r²SCAN gives Au replacing Si in α-quartz SiO2 in P3221 (charge -1) (remark: such values missed their lab check) an initial-state O 1s core-level binding energy shift relative to the pristine crystal for an atom 3.1 Å from the defect center (higher value of 2 inequivalent site types at that distance) of -0.73 eV, an initial-state shift in O 1s core-electron binding energy (ΔCEBE) from its perfect-crystal value, for a single atom 3.3 Å from the defect center of -1.08 eV, an oxygen 1s initial-state core-level shift (CLS) in binding energy with respect to the pristine crystal, for the one atom with the lower value among 2 inequivalent types 3.9 Å from the center of the defect of -0.66 eV and an initial-state O 1s core-level binding energy shift relative to the pristine crystal for an atom 3.9 Å from the defect center (higher value of 2 inequivalent site types at that distance) of -0.54 eV. r²SCAN predicts that Bi replacing Zr in m-ZrO2 (charge +1) (remark: such values missed their lab check) has an initial-state shift in O 1s core-electron binding energy (ΔCEBE) from its perfect-crystal value, for a single atom 4.5 Å from the defect center of 0.24 eV. r²SCAN gives Al on Zr's site next to Si on Hf's site in HfZrO4 in Pc (polar orthorhombic phase, Hf and Zr in alternate (001) planes, charge -1) (remark: such values missed their lab check) an initial-state shift in O 1s core-electron binding energy (ΔCEBE) from its perfect-crystal value, for a single atom 3.2 Å from the defect center of -0.81 eV, an initial-state shift in O 1s core-electron binding energy (ΔCEBE) from its perfect-crystal value, for a single atom 3.3 Å from the defect center of -0.42 eV, an initial-state shift in O 1s core-electron binding energy (ΔCEBE) from its perfect-crystal value, for a single atom 3.4 Å from the defect center of -0.32 eV, an initial-state shift in O 1s core-electron binding energy (ΔCEBE) from its perfect-crystal value, for a single atom 3.6 Å from the defect center of -0.25 eV, an initial-state shift in O 1s core-electron binding energy (ΔCEBE) from its perfect-crystal value, for a single atom 3.7 Å from the defect center of -0.32 eV and an oxygen 1s initial-state core-level shift (CLS) in binding energy with respect to the pristine crystal, for the one atom with the lower value among 2 inequivalent types 3.9 Å from the center of the defect of -0.22 eV. r²SCAN gives a complex of Ga on the Zn site and Mg replacing Zn in Ga1 In1 O4 Zn1 in P2/m (Ga and Zn ordered in rows, charge +1) (remark: such values missed their lab check) an initial-state shift in O 1s core-electron binding energy (ΔCEBE) from its perfect-crystal value, for a single atom 1.0 Å from the defect center of 0.44 eV, an oxygen 1s initial-state core-level shift (CLS) in binding energy with respect to the pristine crystal, for the one atom with the lower value among 2 inequivalent types 2.5 Å from the center of the defect of 0.59 eV, an initial-state O 1s core-level binding energy shift relative to the pristine crystal for an atom 2.5 Å from the defect center (higher value of 2 inequivalent site types at that distance) of 0.77 eV, an initial-state chemical shift of the O 1s binding energy with respect to the defect-free host, averaged over 2 atoms located 2.6 Å from the center of the defect of 0.03 eV, an initial-state shift in O 1s core-electron binding energy (ΔCEBE) from its perfect-crystal value, for a single atom 2.7 Å from the defect center of 0.48 eV and an initial-state shift in O 1s core-electron binding energy (ΔCEBE) from its perfect-crystal value, for a single atom 2.8 Å from the defect center of 0.80 eV. r²SCAN predicts that interstitial B in monoclinic HfO2 in P21/c (charge +3) (remark: such values missed their lab check) has an initial-state shift in O 1s core-electron binding energy (ΔCEBE) from its perfect-crystal value, for a single atom 1.4 Å from the defect center of 1.79 eV, an oxygen 1s initial-state core-level shift (CLS) in binding energy with respect to the pristine crystal, for the one atom with the lower value among 2 inequivalent types 1.5 Å from the center of the defect of 1.55 eV, an initial-state O 1s core-level binding energy shift relative to the pristine crystal, averaged over 2 atoms at 1.5 Å from the defect center (higher value of 2 inequivalent site types at that distance) of 1.69 eV, an initial-state shift in O 1s core-electron binding energy (ΔCEBE) from its perfect-crystal value, for a single atom 3.0 Å from the defect center of 0.50 eV, an initial-state shift in O 1s core-electron binding energy (ΔCEBE) from its perfect-crystal value, for a single atom 3.1 Å from the defect center of 0.81 eV and an oxygen 1s initial-state core-level shift (CLS) in binding energy with respect to the pristine crystal, for the one atom with the lower value among 2 inequivalent types 3.4 Å from the center of the defect of 0.61 eV. r²SCAN predicts that a vacancy of Ga next to a vacancy of O in beta-Ga2O3 in C2/m (charge -1, on the Ga site with 4 O at 1.84 to 1.87 Å, the Ga site with 4 O at 1.84 to 1.87 Å, the O site with 3 Ga at 1.84 to 1.94 Å and the Ga site with 4 O at 1.84 to 1.87 Å) (remark: such values missed their lab check) has an oxygen 1s initial-state core-level shift (CLS) in binding energy with respect to the pristine crystal, for the one atom with the lower value among 2 inequivalent types 1.6 Å from the center of the defect of -1.03 eV, an initial-state O 1s core-level binding energy shift relative to the pristine crystal, averaged over 2 atoms at 1.6 Å from the defect center (higher value of 2 inequivalent site types at that distance) of -0.32 eV, an initial-state shift in O 1s core-electron binding energy (ΔCEBE) from its perfect-crystal value, for a single atom 2.5 Å from the defect center of -0.96 eV, an initial-state chemical shift of the O 1s binding energy with respect to the defect-free host, averaged over 2 atoms located 2.6 Å from the center of the defect of -0.75 eV, an initial-state shift in O 1s core-electron binding energy (ΔCEBE) from its perfect-crystal value, for a single atom 2.7 Å from the defect center of -1.03 eV and an initial-state shift in O 1s core-electron binding energy (ΔCEBE) from its perfect-crystal value, for a single atom 3.4 Å from the defect center of -1.07 eV. r²SCAN gives a complex of Si replacing Al and the O self-interstitial in alpha-Al2O3 (charge +1) (remark: such values missed their lab check) an initial-state shift in O 1s core-electron binding energy (ΔCEBE) from its perfect-crystal value, for a single atom 2.5 Å from the defect center of 1.32 eV, an initial-state shift in O 1s core-electron binding energy (ΔCEBE) from its perfect-crystal value, for a single atom 2.9 Å from the defect center of 0.53 eV, an oxygen 1s initial-state core-level shift (CLS) in binding energy with respect to the pristine crystal, for the one atom with the lower value among 2 inequivalent types 3.0 Å from the center of the defect of 0.23 eV and an initial-state O 1s core-level binding energy shift relative to the pristine crystal for an atom 3.0 Å from the defect center (higher value of 2 inequivalent site types at that distance) of 0.41 eV.